When a film of YF3(010) on BaBiO3(010) is calculated with r2SCAN+rVV10 with HSE06 band edges, the valence band offset of YF3 with respect to BaBiO3 is -4.46 eV and the conduction band offset of YF3 with respect to BaBiO3 is 5.26 eV.
We ran r2SCAN+rVV10 on the Cr(111)/hexagonal CdS(0001)A interface (remark: this method failed a lab check: work of separation) and found that its interface separation energy is 2.40 J m⁻².
When a HfSiS contact to 1L-PtS2 is calculated with r2SCAN+rVV10 with HSE06 band edges (remark: this method failed a lab check: a barrier's change between two contacts, against spectra), the electron barrier height is 0.647 eV and the hole barrier height is 2.004 eV.
When the F-terminated diamond(001)/Nb interface is calculated with r2SCAN with HSE06 band edges (remark: this method failed its lab check), the electron barrier height is 0.86 eV and the hole barrier height is 4.43 eV.
We ran r2SCAN with HSE06 band edges on crystalline Zr3Nb on amorphous Al2O3 (remark: a learned potential made the glass; doubtful) and found that its hole barrier height is 4.821 eV.
When the a-Ti0.6Be0.4O1.37N0.15/GaN interface is calculated with r2SCAN with hybrid band edges (remark: a learned potential made the glass), the valence band offset (barrier for holes from GaN into Ti0.6Be0.4O1.37N0.15) is 0.594 eV.
We ran r2SCAN+rVV10 with HSE06 band edges on a film of ZnSe(100) on tetragonal HfO2(001) and found that its valence band offset of ZnSe with respect to HfO2 is 3.69 eV and its conduction band offset of ZnSe with respect to HfO2 is -0.28 eV.
When the CdS(0001)/Fe interface is calculated with r2SCAN with HSE06 band edges (remark: this method failed a lab check: a barrier's change between two contacts on one III–V crystal; this method failed a lab check: a barrier's change between two nitrides or other such compounds on Si or Ge), the electron barrier height is 0.18 eV and the hole barrier height is 1.99 eV.
When Cu(001) deposited on C(110) (diamond type) is calculated with r2SCAN+rVV10, the interface spacing is 1.71 Å.
When the Ge–InAlP (In content 25%) heterointerface, strained to Ge (110) is calculated with HSE06 + SOC, the valence band offset of Ge with respect to In0.25Al0.75P is 1.485 eV, the calculated energy gap of Ge is 0.716 eV and the calculated energy gap of In0.25Al0.75P is 2.155 eV.
When the InAs(001)/YH2 interface is calculated with r²SCAN, the specific interface energy γ_i is -0.78 J m⁻².
We ran r2SCAN+rVV10 with HSE06 band edges on Sn(100) deposited on X1 oxyorthosilicate-structured La2SiO5(−101) and found that its electron barrier height is 2.86 eV.